Calculated properties

We ran PET-OMAD-S (machine-learned potential) on RbRhS2 (space group R3m) and found that its frequency of the lowest Γ-point optical mode (negative values denote imaginary frequencies) is 82.27 1/cm.

When Co4Pd (space group R-3m) is calculated with MACE-MPA-0 (machine-learned potential), the frequency of the lowest Γ-point optical mode (negative values denote imaginary frequencies) is 79.97 1/cm.

We ran r2SCAN on Fe3N2 (space group R-3c) and found that its frequency of the lowest Γ-point optical mode (negative values denote imaginary frequencies) is 158.4 1/cm.

When YMn2P2 (space group I4/mmm) is calculated with MACE-MPA-0 (machine-learned potential), the frequency of the lowest Γ-point optical mode (negative values denote imaginary frequencies) is 139.4 1/cm.